Computed values

gaseous Al(NEtMe)2 (name: bis(ethylmethylamido)aluminium) was studied in G0W0@ωB97X-D3(BJ)//ωB97X-D3(BJ) (remark: not checked against measurements), where its E_B of occupied level 7 (numbered from the HOMO, degenerate levels grouped) equals 13.0 eV, its E_B of occupied level 8 (numbered from the HOMO, degenerate levels grouped) equals 13.8 eV, its E_B of occupied level 9 (numbered from the HOMO, degenerate levels grouped) equals 13.9 eV, its E_B of occupied level 10 (numbered from the HOMO, degenerate levels grouped) equals 14.2 eV, its E_B of occupied level 11 (numbered from the HOMO, degenerate levels grouped) equals 14.7 eV and its E_B of occupied level 12 (numbered from the HOMO, degenerate levels grouped) equals 15.5 eV.

Within G0W0@ωB97X-D3(BJ)//ωB97X-D3(BJ), gaseous Ir(NMe2)2 (name: bis(dimethylamido)iridium) (remark: not checked against measurements) is found to have an E_B of occupied level 7 (numbered from the HOMO, degenerate levels grouped) of 10.0 eV, an E_B of occupied level 8 (numbered from the HOMO, degenerate levels grouped) of 10.2 eV, an E_B of occupied level 9 (numbered from the HOMO, degenerate levels grouped) of 10.9 eV, an E_B of occupied level 10 (numbered from the HOMO, degenerate levels grouped) of 13.1 eV, an E_B of occupied level 11 (numbered from the HOMO, degenerate levels grouped) of 13.4 eV and an E_B of occupied level 12 (numbered from the HOMO, degenerate levels grouped) of 13.8 eV.

Within G0W0@ωB97X-D3(BJ)//ωB97X-D3(BJ), gaseous CuCl(PF3) (name: chloro(trifluorophosphine)copper) (remark: not checked against measurements) is found to have an E_B of occupied level 7 (numbered from the HOMO, degenerate levels grouped) of 17.3 eV, an E_B of occupied level 8 (numbered from the HOMO, degenerate levels grouped) of 17.8 eV, an E_B of occupied level 9 (numbered from the HOMO, degenerate levels grouped) of 18.9 eV, an E_B of occupied level 10 (numbered from the HOMO, degenerate levels grouped) of 20.2 eV, an E_B of occupied level 11 (numbered from the HOMO, degenerate levels grouped) of 21.0 eV and an E_B of occupied level 12 (numbered from the HOMO, degenerate levels grouped) of 23.3 eV.

Within G0W0@ωB97X-D3(BJ)//ωB97X-D3(BJ), gaseous LaH(NMe2)2 (name: bis(dimethylamido)hydridolanthanum) (remark: not checked against measurements) is found to have an E_B of occupied level 7 (numbered from the HOMO, degenerate levels grouped) of 14.7 eV, an E_B of occupied level 8 (numbered from the HOMO, degenerate levels grouped) of 15.1 eV, an E_B of occupied level 9 (numbered from the HOMO, degenerate levels grouped) of 15.4 eV, an E_B of occupied level 10 (numbered from the HOMO, degenerate levels grouped) of 19.4 eV, an E_B of occupied level 11 (numbered from the HOMO, degenerate levels grouped) of 22.5 eV and an E_B of occupied level 12 (numbered from the HOMO, degenerate levels grouped) of 24.5 eV.

Within G0W0@ωB97X-D3(BJ)//ωB97X-D3(BJ), gaseous Pd(allyl) (name: (allyl)palladium) (remark: not checked against measurements) is found to have an E_B of occupied level 7 (numbered from the HOMO, degenerate levels grouped) of 10.2 eV, an E_B of occupied level 8 (numbered from the HOMO, degenerate levels grouped) of 11.4 eV, an E_B of occupied level 9 (numbered from the HOMO, degenerate levels grouped) of 11.7 eV, an E_B of occupied level 10 (numbered from the HOMO, degenerate levels grouped) of 13.3 eV, an E_B of occupied level 11 (numbered from the HOMO, degenerate levels grouped) of 14.7 eV and an E_B of occupied level 12 (numbered from the HOMO, degenerate levels grouped) of 16.2 eV.

Within G0W0@ωB97X-D3(BJ)//ωB97X-D3(BJ), gaseous CClI (name: chloroiodomethylene) is found to have an E_B of occupied level 7 (numbered from the HOMO, degenerate levels grouped) of 18.9 eV.

gaseous WCl4Br (name: bromotetrachlorotungsten) was studied in G0W0@ωB97X-D3(BJ)//ωB97X-D3(BJ) (remark: not checked against measurements), where its E_B of occupied level 7 (numbered from the HOMO, degenerate levels grouped) equals 11.9 eV, its E_B of occupied level 8 (numbered from the HOMO, degenerate levels grouped) equals 13.1 eV, its E_B of occupied level 9 (numbered from the HOMO, degenerate levels grouped) equals 13.6 eV, its E_B of occupied level 10 (numbered from the HOMO, degenerate levels grouped) equals 13.8 eV, its E_B of occupied level 11 (numbered from the HOMO, degenerate levels grouped) equals 14.1 eV and its E_B of occupied level 12 (numbered from the HOMO, degenerate levels grouped) equals 14.2 eV.

gaseous tBuF (name: tert-butyl fluoride) was studied in G0W0@ωB97X-D3(BJ)//ωB97X-D3(BJ), where its E_B of occupied level 7 (numbered from the HOMO, degenerate levels grouped) equals 16.6 eV and its E_B of occupied level 8 (numbered from the HOMO, degenerate levels grouped) equals 19.3 eV.

gaseous Ru(PhEt)(dmbd) (name: (2,3-dimethylbutadiene)(ethylbenzene)ruthenium) was studied in G0W0@ωB97X-D3(BJ)//ωB97X-D3(BJ) (remark: not checked against measurements), where its E_B of occupied level 7 (numbered from the HOMO, degenerate levels grouped) equals 10.4 eV, its E_B of occupied level 8 (numbered from the HOMO, degenerate levels grouped) equals 11.8 eV, its E_B of occupied level 9 (numbered from the HOMO, degenerate levels grouped) equals 12.1 eV, its E_B of occupied level 10 (numbered from the HOMO, degenerate levels grouped) equals 12.2 eV, its E_B of occupied level 11 (numbered from the HOMO, degenerate levels grouped) equals 12.7 eV and its E_B of occupied level 12 (numbered from the HOMO, degenerate levels grouped) equals 13.0 eV.

gaseous CF3CF=CH2 (name: 2,3,3,3-tetrafluoropropene) was studied in G0W0@ωB97X-D3(BJ)//ωB97X-D3(BJ), where its E_B of occupied level 7 (numbered from the HOMO, degenerate levels grouped) equals 16.9 eV, its E_B of occupied level 8 (numbered from the HOMO, degenerate levels grouped) equals 17.1 eV, its E_B of occupied level 9 (numbered from the HOMO, degenerate levels grouped) equals 17.5 eV and its E_B of occupied level 10 (numbered from the HOMO, degenerate levels grouped) equals 17.7 eV.

gaseous Mo(CO)4(py) (name: tetracarbonyl(pyridine)molybdenum) was studied in G0W0@ωB97X-D3(BJ)//ωB97X-D3(BJ) (remark: not checked against measurements), where its E_B of occupied level 7 (numbered from the HOMO, degenerate levels grouped) equals 13.6 eV, its E_B of occupied level 8 (numbered from the HOMO, degenerate levels grouped) equals 14.0 eV, its E_B of occupied level 9 (numbered from the HOMO, degenerate levels grouped) equals 14.1 eV, its E_B of occupied level 10 (numbered from the HOMO, degenerate levels grouped) equals 14.4 eV, its E_B of occupied level 11 (numbered from the HOMO, degenerate levels grouped) equals 15.0 eV and its E_B of occupied level 12 (numbered from the HOMO, degenerate levels grouped) equals 15.0 eV.

gaseous c-C4H6F2 (name: 1,1-difluorocyclobutane) was studied in G0W0@ωB97X-D3(BJ)//ωB97X-D3(BJ), where its E_B of occupied level 7 (numbered from the HOMO, degenerate levels grouped) equals 15.7 eV, its E_B of occupied level 8 (numbered from the HOMO, degenerate levels grouped) equals 16.5 eV, its E_B of occupied level 9 (numbered from the HOMO, degenerate levels grouped) equals 17.3 eV, its E_B of occupied level 10 (numbered from the HOMO, degenerate levels grouped) equals 17.9 eV, its E_B of occupied level 11 (numbered from the HOMO, degenerate levels grouped) equals 18.8 eV and its E_B of occupied level 12 (numbered from the HOMO, degenerate levels grouped) equals 19.9 eV.

Within G0W0@ωB97X-D3(BJ)//ωB97X-D3(BJ), gaseous ReO2Cl3 (name: trichlorodioxorhenium) (remark: not checked against measurements) is found to have an E_B of occupied level 7 (numbered from the HOMO, degenerate levels grouped) of 13.6 eV, an E_B of occupied level 8 (numbered from the HOMO, degenerate levels grouped) of 13.6 eV, an E_B of occupied level 9 (numbered from the HOMO, degenerate levels grouped) of 13.9 eV, an E_B of occupied level 10 (numbered from the HOMO, degenerate levels grouped) of 15.3 eV, an E_B of occupied level 11 (numbered from the HOMO, degenerate levels grouped) of 15.9 eV and an E_B of occupied level 12 (numbered from the HOMO, degenerate levels grouped) of 16.4 eV.

gaseous Ag(Me-amd) (name: (N,N'-dimethylacetamidinato)silver) was studied in G0W0@ωB97X-D3(BJ)//ωB97X-D3(BJ) (remark: not checked against measurements), where its E_B of occupied level 7 (numbered from the HOMO, degenerate levels grouped) equals 12.0 eV, its E_B of occupied level 8 (numbered from the HOMO, degenerate levels grouped) equals 12.3 eV, its E_B of occupied level 9 (numbered from the HOMO, degenerate levels grouped) equals 13.1 eV, its E_B of occupied level 10 (numbered from the HOMO, degenerate levels grouped) equals 13.7 eV, its E_B of occupied level 11 (numbered from the HOMO, degenerate levels grouped) equals 14.1 eV and its E_B of occupied level 12 (numbered from the HOMO, degenerate levels grouped) equals 15.0 eV.

Within G0W0@ωB97X-D3(BJ)//ωB97X-D3(BJ), gaseous CH2FCH=CH2 (name: 3-fluoropropene) is found to have an E_B of occupied level 7 (numbered from the HOMO, degenerate levels grouped) of 17.4 eV and an E_B of occupied level 8 (numbered from the HOMO, degenerate levels grouped) of 19.2 eV.

gaseous Rh(EtCp) (name: (ethylcyclopentadienyl)rhodium) was studied in G0W0@ωB97X-D3(BJ)//ωB97X-D3(BJ) (remark: not checked against measurements), where its E_B of occupied level 7 (numbered from the HOMO, degenerate levels grouped) equals 9.0 eV, its E_B of occupied level 8 (numbered from the HOMO, degenerate levels grouped) equals 10.1 eV, its E_B of occupied level 9 (numbered from the HOMO, degenerate levels grouped) equals 12.0 eV, its E_B of occupied level 10 (numbered from the HOMO, degenerate levels grouped) equals 12.3 eV, its E_B of occupied level 11 (numbered from the HOMO, degenerate levels grouped) equals 12.5 eV and its E_B of occupied level 12 (numbered from the HOMO, degenerate levels grouped) equals 13.0 eV.

Within G0W0@ωB97X-D3(BJ)//ωB97X-D3(BJ), gaseous InMe(iPr) (name: isopropyl(methyl)indium) (remark: not checked against measurements) is found to have an E_B of occupied level 7 (numbered from the HOMO, degenerate levels grouped) of 12.1 eV, an E_B of occupied level 8 (numbered from the HOMO, degenerate levels grouped) of 13.6 eV, an E_B of occupied level 9 (numbered from the HOMO, degenerate levels grouped) of 14.0 eV, an E_B of occupied level 10 (numbered from the HOMO, degenerate levels grouped) of 15.0 eV, an E_B of occupied level 11 (numbered from the HOMO, degenerate levels grouped) of 15.3 eV and an E_B of occupied level 12 (numbered from the HOMO, degenerate levels grouped) of 18.7 eV.

gaseous SnFCl2 (name: dichlorofluorotin) was studied in G0W0@ωB97X-D3(BJ)//ωB97X-D3(BJ) (remark: not checked against measurements), where its E_B of occupied level 7 (numbered from the HOMO, degenerate levels grouped) equals 14.6 eV, its E_B of occupied level 8 (numbered from the HOMO, degenerate levels grouped) equals 14.7 eV, its E_B of occupied level 9 (numbered from the HOMO, degenerate levels grouped) equals 14.8 eV, its E_B of occupied level 10 (numbered from the HOMO, degenerate levels grouped) equals 15.0 eV, its E_B of occupied level 11 (numbered from the HOMO, degenerate levels grouped) equals 17.2 eV and its E_B of occupied level 12 (numbered from the HOMO, degenerate levels grouped) equals 17.7 eV.

Within G0W0@ωB97X-D3(BJ)//ωB97X-D3(BJ), gaseous SeH(SiMe3) (name: hydrido(trimethylsilyl)selenium) is found to have an E_B of occupied level 7 (numbered from the HOMO, degenerate levels grouped) of 14.7 eV and an E_B of occupied level 8 (numbered from the HOMO, degenerate levels grouped) of 15.9 eV.

Within G0W0@ωB97X-D3(BJ)//ωB97X-D3(BJ), gaseous AlMe(OMe) (name: methoxo(methyl)aluminium) (remark: not checked against measurements) is found to have an E_B of occupied level 7 (numbered from the HOMO, degenerate levels grouped) of 15.3 eV, an E_B of occupied level 8 (numbered from the HOMO, degenerate levels grouped) of 15.4 eV, an E_B of occupied level 9 (numbered from the HOMO, degenerate levels grouped) of 16.2 eV, an E_B of occupied level 10 (numbered from the HOMO, degenerate levels grouped) of 22.1 eV, an E_B of occupied level 11 (numbered from the HOMO, degenerate levels grouped) of 22.1 eV and an E_B of occupied level 12 (numbered from the HOMO, degenerate levels grouped) of 30.3 eV.

Within G0W0@ωB97X-D3(BJ)//ωB97X-D3(BJ), gaseous ScBr (name: scandium monobromide) (remark: not checked against measurements; a ground state's spin is unsure) is found to have an E_B of occupied level 7 (numbered from the HOMO, degenerate levels grouped) of 39.0 eV.

Within G0W0@ωB97X-D3(BJ)//ωB97X-D3(BJ), gaseous TiF4(thf) (name: tetrafluoro(tetrahydrofuran)titanium) (remark: not checked against measurements) is found to have an E_B of occupied level 7 (numbered from the HOMO, degenerate levels grouped) of 14.9 eV, an E_B of occupied level 8 (numbered from the HOMO, degenerate levels grouped) of 15.1 eV, an E_B of occupied level 9 (numbered from the HOMO, degenerate levels grouped) of 15.3 eV, an E_B of occupied level 10 (numbered from the HOMO, degenerate levels grouped) of 15.5 eV, an E_B of occupied level 11 (numbered from the HOMO, degenerate levels grouped) of 15.9 eV and an E_B of occupied level 12 (numbered from the HOMO, degenerate levels grouped) of 15.9 eV.

gaseous GeO(OH) (name: hydroxooxogermanium) was studied in G0W0@ωB97X-D3(BJ)//ωB97X-D3(BJ) (remark: not checked against measurements), where its E_B of occupied level 7 (numbered from the HOMO, degenerate levels grouped) equals 13.2 eV, its E_B of occupied level 8 (numbered from the HOMO, degenerate levels grouped) equals 13.9 eV, its E_B of occupied level 9 (numbered from the HOMO, degenerate levels grouped) equals 15.3 eV, its E_B of occupied level 10 (numbered from the HOMO, degenerate levels grouped) equals 15.7 eV, its E_B of occupied level 11 (numbered from the HOMO, degenerate levels grouped) equals 18.5 eV and its E_B of occupied level 12 (numbered from the HOMO, degenerate levels grouped) equals 27.9 eV.

gaseous PH2(tBu) (name: (tert-butyl)phosphine) was studied in G0W0@ωB97X-D3(BJ)//ωB97X-D3(BJ), where its E_B of occupied level 7 (numbered from the HOMO, degenerate levels grouped) equals 15.3 eV, its E_B of occupied level 8 (numbered from the HOMO, degenerate levels grouped) equals 15.6 eV and its E_B of occupied level 9 (numbered from the HOMO, degenerate levels grouped) equals 17.9 eV.

Within G0W0@ωB97X-D3(BJ)//ωB97X-D3(BJ), gaseous GeCl3(OCH2CF3) (name: trichloro(2,2,2-trifluoroethoxy)germane) is found to have an E_B of occupied level 7 (numbered from the HOMO, degenerate levels grouped) of 13.4 eV, an E_B of occupied level 8 (numbered from the HOMO, degenerate levels grouped) of 14.7 eV, an E_B of occupied level 9 (numbered from the HOMO, degenerate levels grouped) of 14.8 eV, an E_B of occupied level 10 (numbered from the HOMO, degenerate levels grouped) of 15.5 eV, an E_B of occupied level 11 (numbered from the HOMO, degenerate levels grouped) of 15.5 eV and an E_B of occupied level 12 (numbered from the HOMO, degenerate levels grouped) of 15.8 eV.

gaseous Fe(CO)4(CNMe) (name: tetracarbonyl(methyl isocyanide)iron) was studied in G0W0@ωB97X-D3(BJ)//ωB97X-D3(BJ) (remark: not checked against measurements), where its E_B of occupied level 7 (numbered from the HOMO, degenerate levels grouped) equals 15.2 eV, its E_B of occupied level 8 (numbered from the HOMO, degenerate levels grouped) equals 15.8 eV, its E_B of occupied level 9 (numbered from the HOMO, degenerate levels grouped) equals 16.6 eV, its E_B of occupied level 10 (numbered from the HOMO, degenerate levels grouped) equals 17.0 eV, its E_B of occupied level 11 (numbered from the HOMO, degenerate levels grouped) equals 18.3 eV and its E_B of occupied level 12 (numbered from the HOMO, degenerate levels grouped) equals 19.0 eV.

Within G0W0@ωB97X-D3(BJ)//ωB97X-D3(BJ), gaseous TiCl2(NMe2) (name: dichloro(dimethylamido)titanium) (remark: not checked against measurements) is found to have an E_B of occupied level 7 (numbered from the HOMO, degenerate levels grouped) of 12.5 eV, an E_B of occupied level 8 (numbered from the HOMO, degenerate levels grouped) of 12.8 eV, an E_B of occupied level 9 (numbered from the HOMO, degenerate levels grouped) of 12.9 eV, an E_B of occupied level 10 (numbered from the HOMO, degenerate levels grouped) of 13.9 eV, an E_B of occupied level 11 (numbered from the HOMO, degenerate levels grouped) of 14.6 eV and an E_B of occupied level 12 (numbered from the HOMO, degenerate levels grouped) of 15.8 eV.

Within G0W0@ωB97X-D3(BJ)//ωB97X-D3(BJ), gaseous Fe(NO)2 (name: dinitrosyliron) (remark: not checked against measurements; spin-contaminated) is found to have an E_B of occupied level 7 (numbered from the HOMO, degenerate levels grouped) of 12.0 eV, an E_B of occupied level 8 (numbered from the HOMO, degenerate levels grouped) of 14.7 eV, an E_B of occupied level 9 (numbered from the HOMO, degenerate levels grouped) of 15.0 eV, an E_B of occupied level 10 (numbered from the HOMO, degenerate levels grouped) of 15.9 eV, an E_B of occupied level 11 (numbered from the HOMO, degenerate levels grouped) of 16.6 eV and an E_B of occupied level 12 (numbered from the HOMO, degenerate levels grouped) of 16.9 eV.

gaseous GeH3(vinyl) (name: vinylgermane) was studied in G0W0@ωB97X-D3(BJ)//ωB97X-D3(BJ), where its E_B of occupied level 7 (numbered from the HOMO, degenerate levels grouped) equals 19.6 eV.

Within G0W0@ωB97X-D3(BJ)//ωB97X-D3(BJ), gaseous PH2(NHtBu) (name: (tert-butylamino)phosphine) is found to have an E_B of occupied level 7 (numbered from the HOMO, degenerate levels grouped) of 13.6 eV, an E_B of occupied level 8 (numbered from the HOMO, degenerate levels grouped) of 14.3 eV, an E_B of occupied level 9 (numbered from the HOMO, degenerate levels grouped) of 14.7 eV, an E_B of occupied level 10 (numbered from the HOMO, degenerate levels grouped) of 15.6 eV, an E_B of occupied level 11 (numbered from the HOMO, degenerate levels grouped) of 16.3 eV and an E_B of occupied level 12 (numbered from the HOMO, degenerate levels grouped) of 18.6 eV.

gaseous IrI (name: iridium monoiodide) was studied in G0W0@ωB97X-D3(BJ)//ωB97X-D3(BJ) (remark: not checked against measurements), where its E_B of occupied level 7 (numbered from the HOMO, degenerate levels grouped) equals 9.9 eV, its E_B of occupied level 8 (numbered from the HOMO, degenerate levels grouped) equals 9.9 eV, its E_B of occupied level 9 (numbered from the HOMO, degenerate levels grouped) equals 10.5 eV, its E_B of occupied level 10 (numbered from the HOMO, degenerate levels grouped) equals 10.5 eV, its E_B of occupied level 11 (numbered from the HOMO, degenerate levels grouped) equals 11.1 eV and its E_B of occupied level 12 (numbered from the HOMO, degenerate levels grouped) equals 11.5 eV.

gaseous IrCp2 (name: bis(cyclopentadienyl)iridium) was studied in G0W0@ωB97X-D3(BJ)//ωB97X-D3(BJ) (remark: not checked against measurements), where its E_B of occupied level 7 (numbered from the HOMO, degenerate levels grouped) equals 8.7 eV, its E_B of occupied level 8 (numbered from the HOMO, degenerate levels grouped) equals 8.9 eV, its E_B of occupied level 9 (numbered from the HOMO, degenerate levels grouped) equals 9.9 eV, its E_B of occupied level 10 (numbered from the HOMO, degenerate levels grouped) equals 10.5 eV, its E_B of occupied level 11 (numbered from the HOMO, degenerate levels grouped) equals 10.7 eV and its E_B of occupied level 12 (numbered from the HOMO, degenerate levels grouped) equals 12.4 eV.